First-principles data

Compound & Space group & System & Theory & Density of states N(E) averaged over approximately E_F ± 0.2 eV [states/eV per atom] \\
\hline
Mo3Re5 & P4/mmm & with the lattice vectors of Mo3Cr5 & DFT-LDA & 0.779 \\